Computed values

| crystal | space group | functional | remark | net magnetic moment μ [Bohr magnetons per atom] |
|---|---|---|---|---|
| BaNi3In4Ga | #191 | r²SCAN | - | 0.00 |
| KAg2VSe4 | I-42m | GGA-PBE | - | 0.00 |
| RuV2O6 | P42/mnm | r²SCAN+U | - | 0.44 |
| Y2FeGe6 | Amm2 | r²SCAN | the magnetic order is undecided | 0.00 |
| TiTa2S6 | #162 | r²SCAN+rVV10 | - | 0.00 |
| Rh3AgZn4 | #229 | r²SCAN | - | 0.00 |
| NaMn2FeO6 | Pmmn | r²SCAN | - | 0.00 |
| SmIr2P2 | P4/nmm | r²SCAN | 4f moments left out | 0.00 |
| TlInSb2O8 | #44 | r²SCAN+rVV10 | - | 0.00 |
| Ba2RhNbO6 | #123 | r²SCAN | - | 0.00 |
| Zr2PSe2 | #166 | r²SCAN+rVV10 | - | 0.00 |
| Rb2Au3 | #71 | GGA-PBE | - | 0.00 |
| NaBF4 | #216 | GGA-PBE | - | 0.00 |
| ordered CsI0.75Cl0.25 | #123 | r²SCAN+rVV10 | - | 0.00 |
| K4PdP2Br2 | #63 | r²SCAN+rVV10 | - | 0.00 |
| Co2Ga | #194 | GGA-PBE | - | 0.68 |